Calculated properties

Compound; Symmetry; Case; Functional; Remark; DOS within ~0.4 eV of EF [states/eV per atom]
TiVGe2Si2; F222; -; r2SCAN meta-GGA; -; 0.354
WMo2ReSe8; Imm2; Se-site P (site 3 of 4), x_P = 12.5%; r2SCAN+D3(BJ); doubtful: the average over energy may be far from the value at the Fermi level itself, and can even change the other way; 0.336
IrRh2Al3; C2/m; Al-site Ge (next to 2 Ir and 6 Rh), site fraction 1/12; TPSS; -; 0.351
bcc chromium; -; -; BLYP; doubtful; 0.807
LaIrIn5; P4/mmm; -; r2SCAN meta-GGA; -; 0.358
NbWTe4; P-6m2; Te-site I (next to 3 W), site fraction 1/16; rev-vdW-DF2; doubtful: the average over energy may be far from the value at the Fermi level itself, and can even change the other way; 0.475
PtSSe; P2_1/m; Se-site P, x_P = 25%; rSCAN; doubtful: the average over energy may be far from the value at the Fermi level itself, and can even change the other way; 0.182
Ba2CaIrO6; Fm-3m; -; vdW-DF2; doubtful; 0.645